When Li on Zn's site in InGaZnO4 (P2/m) (Ga and Zn ordered in rows, charge 0, spin 1/2, about C1 symmetry, nucleus: Li with 4 O at 1.95 to 2.03 Å, part of the defect, 2.03 Å from the atom with the most spin) is calculated with r2SCAN on HSE06 geometries, the isotropic ⁷Li hyperfine coupling a is -2.63 MHz, the axial ⁷Li hyperfine coupling b (A∥ = a + 2b) is 2.10 MHz, the quadrupole coupling eQVzz/h of ⁷Li is -0.12 MHz and the net spin on the atom (in its Voronoi cell) is -0.005 electrons.